HSE06 on r2SCAN geometries gives an O atom (bonded to 4 In; 3.83 Å from the defect) at an O vacancy holding one H (charge -1; as H on metal; the missing O was bonded to 3 In and 1 Ga; nearest metals In at 1.8 Å, Ga at 1.9 Å, In at 2.4 Å, In at 2.8 Å and In at 3.4 Å) in amorphous In-Ga-Zn oxide (In:Ga:Zn = 10:1:1) (remark: such values missed their lab check; a learned potential made the glass; it may ionize in a larger cell; metals trap two of the electrons, and in HSE06 such forms are almost never as stable as charge +1) a ¹⁷O QCC (C_Q) of 3.78 MHz. r2SCAN gives an O atom (neighbours Ga at 1.80 Å (which has 4 O), Ga at 1.95 Å (5 O), In at 2.14 Å (5 O); 2.65 Å from the defect) at interstitial H (charge -1; as H on metal; nearest metals In at 1.9 Å, In at 1.9 Å, In at 2.8 Å, Ga at 3.0 Å and Ga at 3.1 Å) in amorphous mixed oxide of indium, gallium and zinc in the atomic proportions 2:3:1 (remark: such values missed their lab check; a learned potential made the glass; usually not the lowest form at this charge; includes a lasting rearrangement of the glass) a ¹⁷O QCC (C_Q) of 4.02 MHz and a ηQ of 0.67. LAK on r2SCAN geometries predicts that an O atom (bonded to 3 In and 1 Ga; 3.40 Å from the defect) at interstitial H (charge -1; as a hydroxyl; nearest metals In at 2.6 Å, In at 2.6 Å, In at 2.6 Å, Ga at 2.8 Å and In at 2.9 Å) in amorphous In-Ga oxide (In:Ga = 2:1) (remark: such values missed their lab check; a learned potential made the glass; it may ionize in a larger cell; metals trap two of the electrons, and in HSE06 such forms are almost never as stable as charge +1) has a ¹⁷O QCC (C_Q) of -1.81 MHz. r2SCAN with semicore states gives an O atom (bonded to 3 Ga at 1.85 to 1.93 Å) (the lower in coupling of 2 such) in amorphous In-Ga oxide (In:Ga = 1:5) (defect-free, quenched sample 3) (remark: such values missed their lab check; a learned potential made the glass) a ¹⁷O QCC (C_Q) of 6.23 MHz. LAK on r2SCAN geometries predicts that an O atom (bonded to 2 Ga and 1 Zn at 1.87 to 1.96 Å) in amorphous Ga-Zn-O with Ga:Zn = 2:1 (undefected host, quenched structure no. 4) (remark: such values missed their lab check; a learned potential made the glass) has a ¹⁷O QCC (C_Q) of 4.87 MHz. HSE06 on r2SCAN geometries predicts that an O atom (bonded to 1 In and 2 Zn; 2.87 Å from the defect) at interstitial H (charge +1; as a hydroxyl; nearest metals In at 2.4 Å, Zn at 2.4 Å, In at 2.7 Å, Zn at 2.7 Å and In at 2.7 Å) in amorphous In-Zn oxide (In:Zn = 1:1) (remark: such values missed their lab check; a learned potential made the glass; the sign means little, as η is near 1) has a ¹⁷O QCC (C_Q) of 4.00 MHz. LAK on r2SCAN geometries gives an O atom (bonded to 3 Ga; 3.74 Å from the defect) at an O vacancy (charge 0; the missing O was bonded to 3 In and 1 Ga; nearest metals Ga at 1.6 Å, In at 1.8 Å, In at 2.6 Å, In at 2.7 Å and Ga at 3.2 Å) in amorphous mixed oxide of indium, gallium and zinc in the atomic proportions 1:4:1 (remark: such values missed their lab check; a learned potential made the glass) a ¹⁷O QCC (C_Q) of 3.91 MHz. HSE06 on r2SCAN geometries gives an O atom (bonded to 2 Ga and 1 Zn; 3.38 Å from the defect) at an O vacancy (charge +2; the missing O was bonded to 1 Ga and 3 Zn; nearest metals Zn at 2.3 Å, Zn at 2.8 Å, Zn at 3.3 Å, Zn at 3.3 Å and Zn at 3.6 Å) in amorphous Ga-Zn-O with Ga:Zn = 1:2 (remark: such values missed their lab check; a learned potential made the glass; includes a lasting rearrangement of the glass) a ¹⁷O QCC (C_Q) of 5.05 MHz. r2SCAN predicts that an O atom (bonded to 3 In and 1 Ga; 3.10 Å from the defect) at an O vacancy holding one H (charge +1; as H on metal; the missing O was bonded to 1 In and 2 Ga; nearest metals Ga at 1.6 Å, Ga at 2.8 Å, In at 2.8 Å, In at 2.9 Å and Zn at 3.2 Å) in amorphous mixed oxide of indium, gallium and zinc in the atomic proportions 1:2:1 (remark: such values missed their lab check; a learned potential made the glass; the sign means little, as η is near 1) has a ¹⁷O QCC (C_Q) of -3.21 MHz and a ηQ of 0.95. r2SCAN with semicore states gives an O atom (bonded to 1 Ga and 2 Zn at 1.80 to 1.96 Å) in amorphous In-Ga-Zn oxide (In:Ga:Zn = 5:1:6) (defect-free, quenched sample 7) (remark: such values missed their lab check; a learned potential made the glass) a ¹⁷O QCC (C_Q) of 2.57 MHz. LAK on r2SCAN geometries gives an O atom (bonded to 3 In and 1 Zn at 2.01 to 2.28 Å) in amorphous In-Ga-Zn oxide (In:Ga:Zn = 2:1:2) (defect-free, quenched sample 6) (remark: such values missed their lab check; a learned potential made the glass) a ¹⁷O QCC (C_Q) of 2.35 MHz. HSE06 on r2SCAN geometries gives an O atom (neighbours In at 2.09 Å (which has 6 O), In at 2.10 Å (5 O), In at 2.22 Å (5 O); 2.62 Å from the defect) at an O vacancy holding one H (charge -1; as H on metal; the missing O was bonded to 3 In and 1 Zn; nearest metals In at 2.0 Å, In at 2.0 Å, Zn at 2.3 Å, In at 2.7 Å and Zn at 3.2 Å) in amorphous mixed oxide of indium, gallium and zinc in the atomic proportions 4:2:3 (remark: such values missed their lab check; a learned potential made the glass; it may ionize in a larger cell; metals trap two of the electrons, and in HSE06 such forms are almost never as stable as charge +1; the sign means little, as η is near 1) a ¹⁷O QCC (C_Q) of -3.94 MHz and a ηQ of 0.98. r2SCAN gives an O atom (bonded to 1 In, 1 Ga and 1 Zn; to 1 In, 1 Ga and 2 Zn without the defect; 2.29 Å from the defect) at an O vacancy holding one H (charge -1; as H on metal; the missing O was bonded to 2 Ga and 2 Zn; nearest metals Zn at 1.3 Å, Ga at 1.9 Å, Ga at 2.4 Å, Zn at 2.5 Å and Zn at 2.9 Å) in amorphous mixed oxide of indium, gallium and zinc in the atomic proportions 1:1:4 (remark: such values missed their lab check; a learned potential made the glass; metals trap two of the electrons, and in HSE06 such forms are almost never as stable as charge +1) a ¹⁷O QCC (C_Q) of 4.13 MHz and a ηQ of 0.43. r2SCAN gives an O atom (bonded to 1 Ga and 3 Zn; 3.49 Å from the defect) at an O vacancy holding one H (charge -1; as H on metal; the missing O was bonded to 4 Zn; nearest metals Zn at 1.6 Å, Zn at 1.7 Å, Zn at 1.7 Å, Zn at 2.2 Å and Zn at 3.5 Å) in amorphous Ga-Zn oxide (Ga:Zn = 1:5) (remark: such values missed their lab check; a learned potential made the glass; metals trap two of the electrons, and in HSE06 such forms are almost never as stable as charge +1) a ¹⁷O QCC (C_Q) of -2.88 MHz and a ηQ of 0.84. r2SCAN with semicore states predicts that an O atom (bonded to 2 In and 1 Ga at 1.93 to 2.16 Å) in amorphous In-Ga-O with In:Ga = 1:2 (undefected host, quenched structure no. 6) (remark: such values missed their lab check; a learned potential made the glass) has a ¹⁷O QCC (C_Q) of 3.55 MHz. LAK on r2SCAN geometries predicts that an O atom (bonded to 2 In and 1 Ga; 2.99 Å from the defect) at an O vacancy (charge 0; the missing O was bonded to 3 Ga; nearest metals Ga at 1.4 Å, Ga at 1.9 Å, Ga at 2.3 Å, In at 3.4 Å and Ga at 3.7 Å) in amorphous In-Ga oxide (In:Ga = 1:1) (remark: such values missed their lab check; a learned potential made the glass) has a ¹⁷O QCC (C_Q) of 4.29 MHz.